compound & space group & case & method & remark & result \\
\hline
InAuZrCl6 & P3m1 & - & LDA & doubtful: it includes the strain energy of another functional's geometry & E$_{mix}$ (ref. In$_{2}$ZrCl$_{6}$ and Au$_{2}$ZrCl$_{6}$, both P$\bar{3}$m1) 3.494 meV per atom \\
boron monoselenide & R$\bar{3}$m, no. 166 & +0.8% biaxial strain in the (0001) plane & PBEsol+D3 & - & calculated band gap E$_{g}$ 1.47 eV \\
Ca-Y-Ir compound CaYIr$_{4}$ & F$\bar{4}$3m, no. 216 & - & PET-MAD-S 1.6 (machine-learned potential) & - & B$_{0}$ 180 GPa \\
sodium ruthenium bromide Na$_{2}$RuBr$_{6}$ & R$\bar{3}$, no. 148 & - & rVV10 & - & a-axis length 7.052 Å; c-axis lattice parameter 17.25 Å; theoretical density 4.202 g/cm^3; average distance from each atom to its closest neighbor 2.624 Å \\